Computed values

r²SCAN+rVV10 run on NO group replacing one Se atom in a suspended 1T-PtSe₂ monolayer (remark: depends on the cell's size; a lower bound, as the guest's own compounds aren't counted; not checked against measurements) finished: formation energy of the neutral defect under Pt-rich conditions, with N from N₂ gas and O from O₂ gas = 0.78 eV, formation energy of the neutral defect under Se-rich conditions, with N from N₂ gas and O from O₂ gas = 1.31 eV
ωB97M-V//r²SCAN+rVV10 run on adsorbate-free amorphous HfO₂, ligand transfer O* + BBr3 → O-BBr2* + Br*, which hands Br to a top Hf atom (originally bonded to 5 O), 1.19 nm² cell (remark: not checked against measurements; one patch of a glass that a learned potential made) finished: E_ads of the reactant prior to reaction (more negative = stronger binding) = -2.60 eV, E(product) − E(separated reactants) = -3.77 eV
r²SCAN with a full core hole run on a-InGaZnO (In:Ga:Zn = 5:1:3), O atom (neighbours Ga at 1.84 Å (which has 4 O), Zn at 1.94 Å (4 O), Zn at 2.20 Å (5 O), Zn at 2.40 Å (5 O); 3.26 Å from the defect) at an O vacancy (charge +2; the missing O was bonded to 2 In and 2 Zn; nearest metals Zn at 2.4 Å, In at 2.6 Å, Zn at 2.6 Å, In at 2.7 Å and In at 3.3 Å), 1 eV broadening, energy scale calibrated to ZnO's measured peak (remark: not checked against measurements; a learned potential made the glass; includes a lasting rearrangement of the glass) finished: cross section at the 1st of 2 maxima in the O K-edge NEXAFS spectrum = 0.99 Mb, cross section at the 2nd of 2 maxima in the O K-edge NEXAFS = 0.84 Mb
LAK + Landauer transport run on Mg solute at the Σ9 (114)[11̄0] STGB in fcc Ir, substituting for Ir, 0.8 solute atoms per nm² (remark: the same calculation in r2SCAN missed its lab check on pure metals' clean boundaries; a lower structure may exist; may not be converged) finished: added area-specific resistance vs. the undoped boundary = 0.038 fΩ m², specific resistance (resistance × area) = 0.608 fΩ m², mean electron reflectance = 55.0 %, Landauer conductance per unit cross-sectional area = 0.9052 ×10¹⁵ S/m²
r²SCAN+rVV10 run on amorphous Si2N2O, reaction Si-O + H2S → Si-SH + H-O of one molecule with one Si-O bond, at one 1.61 Å bond picked as typical, with the attacked Si bonded to 1 O and 3 N, and the leaving O to 2 Si at an angle of 163° to the bond (remark: this method missed its lab check on reaction energies; a learned potential made the glass; other bonds change too) finished: Gibbs free energy of reaction at 25 °C with each gas at 1 bar = 3.47 eV, Gibbs free energy of reaction at 400 °C with each gas at 1 bar = 4.13 eV, Gibbs free energy of reaction at 900 °C with each gas at 1 bar = 4.97 eV
RPBE at r²SCAN's lattice run on rhombohedral perovskite lanthanum aluminate, nearest-neighbor Vac(O)–N(O) pair, charge +3, C1 symmetry finished: N–O bond length at the defect = 1.643 Å
r²SCAN+rVV10 run on SiMe3(NHSiMe3) adsorbed on bare bixbyite In2O3(111), coverage 0.56 per nm², intact (remark: at best metastable, as a reacted form is lower in r2SCAN+rVV10) finished: smallest H-acceptor separation among adsorbate-donated N-H···O hydrogen bonds = 2.08 Å, largest change in d(Si–N) from the free to the adsorbed molecule = 0.029 Å, largest change in d(N–H) from the free to the adsorbed molecule = 0.016 Å, largest change in d(Si–C) from the free to the adsorbed molecule = 0.010 Å
binary-encounter-Bethe (BEB) theory on G0W0 levels//ωB97X-D3(BJ) run on gaseous GeCl2(PH3), name: dichloro(phosphine)germanium (remark: not checked against measurements) finished: total electron ionization cross section at 70 eV = 16.1 Å², total electron ionization cross section at 100 eV = 15.0 Å², total electron ionization cross section at 200 eV = 11.2 Å², total electron ionization cross section at 500 eV = 6.20 Å², total electron ionization cross section at 1000 eV = 3.67 Å²